Calculated properties

| formula | space group | theory | ⟨ħω_p⟩ [eV] |
|---|---|---|---|
| Ni₄ZrTh₃ | Pmm2 | r2SCAN, from the Fermi surface | 3.25 |